Simulation summary

At the MACE-MPA-0 (machine-learned potential) level, Cu4 Mg2 Si1 Sn1 (P3̄m1, trigonal) (superlattice, 2/2 stacking) shows an E_f of -0.06 eV/atom.

At the MACE-MPA-0 (machine-learned potential) level, BaSrCuO2Te (P4/mmm) (2 + 2 superlattice) shows an E_f of -1.80 eV/atom.

According to DFT (LDA), Br1 Cl1 F4 La4 Sb2 (Pmm2, orthorhombic) (superlattice, 2/2 stacking) (remark: doubtful: it includes the strain energy of another functional's geometry) has an E_f of -2.79 eV/atom.

At the DFT (LDA) level, H4 Hf1 Sn1 (R3̄m, rhombohedral) (remark: doubtful: it includes the strain energy of another functional's geometry) shows an E_f of -0.16 eV/atom.